Computed values

When a Hf atom (bonded to 6 O at 1.88 to 2.73 Å; 2.6 Å from the defect's centre; 0.7 Å into the monoclinic HfO2 from the interface) at an O vacancy (charge +2; 2.6 Å into the monoclinic HfO2 from the interface) in a stack of monoclinic HfO2(001) on amorphous SiO2 is calculated with HSE06 (remark: one small model of the interface), the hafnium partial atomic charge (IAO scheme, ground state) is 1.59 e. When the gas-phase reaction GeMe3(OEt) → GeMe2(OEt) + Me is calculated with a collision-limit estimate on ωB97M-V//PBE0-D3(BJ) (remark: not checked against measurements), the upper-limit estimate of log10(k∞ / s⁻¹) at T = 200 °C is -18.1, the upper-limit estimate of log10(k∞ / s⁻¹) at T = 300 °C is -11.6 and the upper-limit estimate of log10(k∞ / s⁻¹) at T = 400 °C is -7.1. We ran optB88-vdW//rev-vdW-DF2 on Hf2Si (I4/mcm) and found that its heat of formation is -0.7 eV per atom. When it is measured, the formation enthalpy is -190 kJ/mol (298 K). When gaseous RhFCl (name: chlorofluororhodium) is calculated with B2GP-PLYP-D3(BJ)//ωB97X-D3(BJ) (remark: the doublet is spin-contaminated, so the true gap may differ much), the doublet-state electronic energy with respect to the quartet state is 0.46 eV. When Ruddlesden-Popper Sr4Ti3O10 with 1 La for Sr and 1 Al for Ti in 2 formula units (lowest arrangement found, stress-free, space group C2, the ideal Ruddlesden-Popper cell's axes a ≤ b, single domain at 0 K and fixed strain) is calculated with r²SCAN+rVV10 with PBEsol's Born charges and ε∞ (remark: this method missed its lab check; functionals disagree over twofold along one direction; the soft mode is very sensitive to the pseudopotentials), the lowest principal static dielectric constant is 27.8, the second-largest principal static dielectric constant is 91.2 and the largest eigenvalue of the static dielectric tensor is 159. We ran ωB97X-D3(BJ) on gaseous BF2Br (name: bromodifluoroborane) and found that its ZPE correction is 0.281 eV. We ran r²SCAN+rVV10 on the reaction O-H* + Hf(NO3)4 → O-Hf(NO3)3* + HNO3 at a full inhibitor layer of bis(dimethylamino)dimethylsilane (bound by SiMe2(NMe2)2 + H* → SiC4H12N* + C2H7N; 2.1 per nm²), less one molecule per cell, on amorphous SiO2 with 4.1 OH per 100 Å² of surface (slab cell with a surface area of 1.45 nm²) (remark: one patch of a glass that a learned potential made; the reference layer relaxed to a lower form; the slab has a lower form) and found that its shorter reacting H-O distance at the transition state is 1.15 Å, its reacting H-O distance at the transition state (longer of two) is 1.26 Å, its shortest of the 3 reacting Hf–O distances at the transition state is 2.09 Å and its longest of the 3 reacting Hf–O distances at the transition state is 3.41 Å. When a zirconium-on-barium substitution in tetragonal BaTiO3 (P4mm) (best-case growth conditions for incorporation, μ_Zr = -2.26 eV and μ_Ba = -2.25 eV with the elemental standard states as zero) is calculated with r²SCAN with HSE06 band edges (remark: the perfect host is probably unstable at 0 K; not checked against measurements), the defect formation energy of the +2 charge state for EF at the valence band edge is -4.98 eV and the defect formation energy with EF halfway between the VBM and CBM is -1.67 eV. We ran r²SCAN molecular dynamics on one impact of a neutral 25 eV Ar atom on clean (0001)-oriented ruthenium surface (at normal incidence, aiming point 0.1 Å from the center of the largest gap between surface atoms, line of incidence 1.46 and 1.58 Å from two surface Ru atoms, substrate at 0 K, depths relative to the highest substrate atom, positive into the substrate) (remark: one trajectory, not a mean) and found that its shortest projectile–atom distance in the 1.2 fs snapshot is 4.14 Å, its shortest projectile–atom distance in the 7.1 fs snapshot is 3.54 Å, its shortest projectile–atom distance in the 13 fs snapshot is 2.96 Å, its shortest projectile–atom distance in the 19 fs snapshot is 2.42 Å, its shortest projectile–atom distance in the 25.4 fs snapshot is 1.96 Å and its shortest projectile–atom distance in the 31.5 fs snapshot is 1.73 Å. We ran scalar-relativistic r²SCAN on an isolated pair of neutral Ar atoms (lowest electronic state found, spin-unrestricted) and found that its spin-squared expectation value ⟨S²⟩ at 0.15 Å is 2.02, its spin-squared expectation value ⟨S²⟩ at 0.2 Å is 6.00, its spin-squared expectation value ⟨S²⟩ at 0.25 Å is 6.00, its spin-squared expectation value ⟨S²⟩ at 0.3 Å is 2.00, its spin-squared expectation value ⟨S²⟩ at 0.35 Å is 2.00 and its spin-squared expectation value ⟨S²⟩ at 0.4 Å is 2.00. When the GeH(SiH3)(OH)-SiH3 cluster model of SiGe at the third transition state of germanium–silicon bond scission by OH⁻ in water (3 further explicit waters, etchant at 1 mol/L, associative path; at this point: H transfer) is calculated with B3LYP-D4/C-PCM, the Ge–Si distance to the leaving group is 4.149 Å and the imaginary frequency (absolute value) is 1167 cm⁻¹. When a surface Ti atom (bonded to H and 8 Si, and to C and Ga of the adsorbate; 0.1 Å above the adsorbate-free surface's top heavy atom) beside intact adsorbed GaEt3 on clean C54 TiSi2(001) surface (θ = 0.64 nm⁻²) is calculated with PBEsol ΔSCF on r²SCAN+rVV10 geometries (remark: its lab check passed, but had no case like this; the thin slab distorts; the surface is metastable, as it has a lower form; at best metastable, as a reacted form is lower), the ΔEB(Ti 2p3/2) relative to the substrate line is 0.67 eV. We ran optB88-vdW//rev-vdW-DF2 on the reaction Ni(CH2CHCH2)(Cp)* → Ni(Cp)* + CH2CHCH2* on Ni/Si-terminated NiSi(111) precovered with 2.6 Si per nm² (lateral cell area: 1.16 nm²) (remark: the same calculation in rev-vdW-DF2 missed its lab check on clean surfaces' barriers) and found that its intrinsic activation energy of the surface step, from the adsorbed reactant is 0.31 eV and its transition-state level on the energy profile, with the gas-phase reactant as zero is -1.49 eV. We ran PBEsol on r²SCAN+rVV10 geometries on a free-standing (100) film of 8 cation layers cut from tetragonal (P42/nmc) HfO2 (indexed on a 3.6 × 3.6 × 5.2 Å cell, with 1 H2O taken up on each face per 37 Å² cell) (remark: the same calculation in r2SCAN+rVV10 missed its lab check; it may have no barrier to the lower form; only metastable) and found that its surface energy per unit area (mean of both faces, relative to the crystal and free H2O at 0 K) is 0.7 J/m2. When [CuI(H2O)3] (solvent: water) (distorted tetrahedral, singlet) is calculated with ωB97M-V/SMD//B3LYP-D4 with no outer waters, the HOMO level is -8.079 eV, the lowest unoccupied molecular orbital (LUMO) energy (state may be diffuse) is 0.544 eV, the Gibbs energy of solvation in a continuum solvent is -114.0 kJ mol⁻¹ and the electric dipole moment is 11.09 D. We ran rev-vdW-DF2 on the band of the Ge-Si stretch of SiH3 bonded to Ge (2 modes per cell) at the reacting site after the step Si2H6(g) → SiH3* + SiH3* (at two bonded surface atoms (bare Ge and bare Ge)) on otherwise H-terminated Si(110) (A_cell = 1.3 nm²) (remark: not checked against measurements; the product may have lower forms) and found that its infrared intensity I⊥ (per cell, field perpendicular to the surface plane) is 0.0 km/mol. We ran r²SCAN-D4//ωB97X-D3(BJ) on dissociative electron attachment to gas-phase WOCl2 yielding WCl2⁻ + O (remark: not checked against measurements; a ground state's spin is unsure) and found that its Eth (thermochemical, 0 K) is 6.19 eV. We ran ωB97M-V/SMD//B3LYP-D4 on water attack on cluster-modeled GaAs (Ga(OH)2(H2O)-AsH2) with Ga-As bond rupture in aqueous solution (extra explicit H2O: 3, medium: pure water, reaction: hydrolysis) (remark: this method missed its lab check; includes the metal's uptake of water; the metal may hold too few waters) and found that its ΔE_elec of the reactant complex vs. separated reactants is -61.9 kJ mol⁻¹, its electronic energy of the first transition state relative to the separated reactants (H transfer) is 28.2 kJ/mol, its electronic energy of the intermediate relative to the separated reactants (with the bond whole and no new group other than water on the metal) is -17.7 kJ/mol and its electronic energy ΔE of the product complex referenced to the free reactants is -38.9 kJ mol⁻¹. When the acid ionization of [Au(H2O)4]³⁺ in water to H⁺ and the conjugate base [Au(OH)(H2O)3]²⁺ is calculated with LC-ωPBE-D3(BJ)/SMD//B3LYP-D4 with no outer waters and a literature proton hydration energy (remark: the same calculation in ωB97M-V/SMD missed its lab check; the method's mean absolute error on like measurements is 4.1 log units), the −log Ka at 25 °C is -16.7. We ran transition-state theory on HSE06-D3(BJ)//r²SCAN+rVV10 on the reaction N-H* + Ti(NMe2)4 → N-Ti(NMe2)3* + HNMe2 (Ti(NMe2)4 = tetrakis(dimethylamido)titanium) on a-Si3N4 slab terminated by NH2 (4.3 nm⁻²) and NH (4.3 nm⁻²) (1.16 nm² periodic slab, gas held at 10 Pa) (remark: r2SCAN+rVV10 missed its lab check on sticking probabilities; its edge-sharing tetrahedra may be unusually reactive; one patch of a glass that a learned potential made; the slab has a lower form) and found that its Arrhenius Ea of the reaction from the adsorbed state at 250 °C is 0.47 eV, its log10 of the forward rate constant from the adsorbed state (s⁻¹) at 250 °C is 5.8, its log10 of the reverse rate constant in s⁻¹ at 250 °C is 10.1 and its base-10 logarithm of the reactive sticking coefficient, 250 °C is -3.5. When SiMe4 adsorbed on hydroxylated anatase TiO2(001), with 4.7 terminal OH per nm² (molecularly adsorbed at 0.78 per nm²) is calculated with rev-vdW-DF2//r²SCAN+rVV10 (remark: not checked against measurements; the real surface's reconstruction is left out), the adsorption energy, defined as E(adsorbate/surface) − E(surface) − E(free adsorbate) is -0.39 eV. When nitrogen vacancy near the Al2O3/GaN(0001) interface (3.5 Å deep in GaN from interface 2, the N-polar (000-1) face of GaN in contact with Al2O3, 4-fold Ga coordinated) is calculated with HSE06 (remark: one site in one model; a metastable level; this method missed its lab check), the vertical transition level relative to the valence band maximum of GaN, q = +1 → 0 is 3.82 eV, the reorganization energy in the final charge state, q = +1 → 0 is 0.72 eV, the vertical transition level relative to the valence band maximum of GaN, q = 0 → +1 is 2.17 eV, the reorganization energy in the final charge state, q = 0 → +1 is 0.92 eV and the ΔQ between the relaxed geometries of charge states +1 and 0 is 3.6 amu^½ Å. When gaseous SbCl2(NCO)⁺ (doublet, cation of: dichloro(isocyanato)antimony) is calculated with ωB97X-D3(BJ), the Hirshfeld atomic charge of Sb is 0.83 e, the q_Hirshfeld per Cl atom is 0.07 e, the Hirshfeld charge on the isocyanato ligand is 0.05 e, the net Hirshfeld spin population at the Sb site is 0.42, the Hirshfeld spin population per Cl atom is 0.17 and the Hirshfeld spin population on the isocyanato ligand is 0.24. When a surface Al atom (bonded to 3 N, and to Br of the adsorbate; 0.1 Å above the adsorbate-free surface's top heavy atom) beside reacted HBr (split into Br (on Al) and H (on N)) on bare, unpassivated (10-10) AlN (θ = 1.08 nm⁻²) is calculated with r²SCAN+rVV10 (remark: other products may be lower), the Al-N bond length (min) is 1.88 Å, the largest bond length d(Al–N) is 1.91 Å and the Al–Br(ads) bond length is 2.31 Å. We ran ωB97M-V/SMD//B3LYP-D4 with 12 explicit outer waters on the aqueous species Pt(C6H5N3)(OH)(H2O)2⁺ (square planar, singlet, ligand bound by 1 ring N, protonated at ring N; ligand, in any protonation state: benzotriazole) and found that its sum of IAO charges on the outer-shell water molecules is 0.18 e. We ran ωB97M-V/C-PCM//B3LYP-D4 on HF attack on a Si(NH2)3-N(CH3)SiH3 cluster representing SiCN with Si–N bond rupture in aqueous medium (with 3 extra explicit water molecules and 1 M etchant, via an associative route) (remark: this method missed its lab check) and found that its relative Gibbs energy of the pre-reactive complex (25 °C, separated reactants as zero) is 9.1 kJ mol⁻¹, its Gibbs free energy change at 25 °C from the separated reactants to transition state 1 (Si-F bond-forming step) is 27.7 kJ mol⁻¹, its relative free energy ΔG of the adduct IM1 at 25 °C (separated reactants taken as zero) is -26.4 kJ mol⁻¹, its relative Gibbs energy of the adduct INT2 (25 °C, separated reactants as zero) is 17.0 kJ mol⁻¹, its Gibbs free energy change at 25 °C from the isolated reactants to the third transition state (transfer of hydrogen) is 23.3 kJ mol⁻¹ and its relative Gibbs energy of intermediate 3 (adduct, 25 °C, separated reactants = 0) is -2.3 kJ mol⁻¹. When the reaction O-[C3H9Si]* + MoOF4 → O-MoOF3* + [C3H9Si]F at a full inhibitor layer of (dimethylamino)trimethylsilane (bound by SiMe3(NMe2) + H* → SiC3H9* + C2H7N; 2.7 per nm²), less one molecule per cell, on amorphous Al2O3 with 7.2 OH per 100 Å² of surface (slab cell with a surface area of 1.11 nm²) is calculated with r²SCAN+rVV10 (remark: an unconfirmed saddle; one patch of a glass that a learned potential made; the slab has a lower form), the interatomic distance between the reacting silicon and fluorine atoms at the transition state is 1.88 Å, the interatomic distance between the reacting molybdenum and oxygen atoms at the transition state is 1.93 Å, the interatomic distance between the reacting silicon and oxygen atoms at the transition state is 2.00 Å and the interatomic distance between the reacting molybdenum and fluorine atoms at the transition state is 2.12 Å. When a Zn atom (bonded to 4 O; 2.97 Å from the defect) at interstitial H (charge -1; as H on metal; nearest metals Ga at 1.6 Å, Zn at 2.6 Å, Zn at 2.9 Å, Zn at 3.0 Å and Zn at 3.0 Å) in amorphous mixed oxide of indium, gallium and zinc in the atomic proportions 1:1:4 is calculated with HSE06 on r²SCAN geometries (remark: such values missed their lab check; a learned potential made the glass; usually not the lowest form at this charge), the ⁶⁷Zn C_Q is -23.5 MHz. When SiFI(ads) on Si-terminated WSi2(112), tetragonal phase is calculated with rev-vdW-DF2, the shortest bond from adsorbate Si to surface Si is 2.28 Å, the nearest-neighbour Si_ads–W_surf distance is 2.52 Å, the fluorine–silicon bond length in the adsorbate is 1.62 Å and the silicon–iodine bond length in the adsorbate is 2.50 Å. We ran harmonic transition-state theory on r²SCAN+rVV10//rev-vdW-DF2 on the reaction Ni(CH2CHCH2)(Cp)* + H* → Ni(Cp)* + CH3CHCH2* on Si-terminated NiSi2(111) (remark: the same calculation in rev-vdW-DF2 missed its lab check on barriers; only an estimate, as no saddle converged) and found that its lg(kf/s⁻¹) at 200 °C, site-normalised, unit coverages is -2.9, its lg(kf/s⁻¹) at 300 °C, site-normalised, unit coverages is 0.0, its lg(kf/s⁻¹) at 400 °C, site-normalised, unit coverages is 2.0 and its log₁₀(k_−1/s⁻¹), reverse step, per site with θ = 1 for each reacting adsorbate, T = 300 °C is -10.8. We ran r²SCAN+rVV10 on tetragonal (P42/nmc) HfO2 with La on 12.5% of the cation sites and compensating vacancies on 3.12% of the O sites (clamped to the polar phase's (001) plane at -2% biaxial strain, in its own lowest orientation, one quasi-random Hf28La4O62 cell) (remark: the tetragonal cell is distorted, and is tetragonal only on average) and found that its ρ is 10.037 g/cm^3 and its effective polar phonon frequency is 247 cm⁻¹. When H on the O site of o-Hf0.5Zr0.5O2 sandwiched between TiN(111) electrodes having 5.6 more O per nm² (1.9 Å from the outermost atomic plane of the electrode at interface 1, coordinated by 2 Hf and 3 Ti, 6.3×10¹³ cm⁻²) is calculated with LAK (remark: one site in one model), the Bader electron transfer from the defect to the electrode is 0.19 and the qB(H), the net Bader charge is -0.73 e.